Calculated properties

compound  case  theory  remark  In 3d binding energy measured from the In0.5Ga0.5As valence-band maximum minus that of gaseous InCl3 measured from the vacuum level [eV]
Al2O3-covered, arsenic-terminated In0.5Ga0.5As(001)  mean line of the regular In atoms inside the In0.5Ga0.5As in a stack  HSE06 ΔSCF  one small model of the interface; the alloy is an ordered stand-in  -9.48